Simulation summary

Calculations on an antipolar o-Hf0.5Zr0.5O2 (001) film (Pbca, freestanding, 6 cation layers thick) (indexed on a 10.0 × 5.2 × 5.1 Å cell, Hf and Zr in alternate planes, with 2 H2O taken up on each face per 53 Å² cell) with r²SCAN+rVV10 (remark: not checked against measurements) yield an average bond length of surface OH bonded to 1 metal atom of 2.02 angstrom, an average Bader charge on surface OH species coordinated to 1 metal atom of -0.68 e, an average bond length of surface OH bridging 2 metal atoms of 2.20 angstrom and a mean Bader charge of surface μ_2-OH of -0.69 e.